{"formula": "tetragonal LaTiSb2", "sg": "P4/nmm", "xc": "r2SCAN+rVV10", "EFG V_zz (La) [×10²¹ V/m²]": -5.34, "η of the EFG at La": 0.00, "abs(C_Q) for La [MHz]": 26.6, "highest zero-field quadrupole resonance frequency of the La nuclei [MHz]": 5.70, "EFG V_zz (Ti) [×10²¹ V/m²]": 0.07, "η of the EFG at Ti": 0.00}
{"formula": "orthorhombic ZrTi5Pd6", "sg": "Cmmm", "xc": "r2SCAN meta-GGA", "Zr 4d PDOS per atom integrated over occupied states": 3.1, "occupied Zr 4d band center relative to the Fermi level [eV]": -2.43, "Ti 3d PDOS per atom integrated over occupied states": 2.8, "occupied Ti 3d band center relative to the Fermi level [eV]": -1.76, "Pd 4d PDOS per atom integrated over occupied states": 9.2, "occupied Pd 4d band center relative to the Fermi level [eV]": -3.82}